Calculated properties

H_i in amorphous InGaZnO$_4$ with a low mass density of 5.24 g/cm³ by HSE06 (relaxed in HSE06) (remark: a learned potential made the glass; not checked against measurements; the RPA puts such levels lower in energy; some of its traps are shallow in r2SCAN, and may ionise in a larger cell) => standard deviation over samples of the transition level (+1/-1, between each charge's most stable site) 0.21 eV
the gas-phase dissociative ionization e⁻ + CH2OMe → HCHO + CH3⁺ + 2 e⁻, parent molecule: methoxymethyl radical by B2GP-PLYP-D3(BJ)//ωB97X-D3(BJ) (remark: not checked against measurements) => thermochemical threshold energy at 0 K 10.08 eV